DFT results

With r²SCAN+rVV10, we obtain for Cm ScAl3N4(010) [wurtzite (11-20)]/I4/mmm BaO2(110) a separation work of 1.19 J/m², a shortest interatomic distance across the interface of 1.85 Å and a potential step due to the interface dipole of 2.60 eV.
With r²SCAN with HSE06 band edges, we obtain for NiSi2 on Si(110), with segregated Ga (remark: this method failed its lab check) a φ_Bn of 0.53 eV and a φ_Bp of 0.59 eV.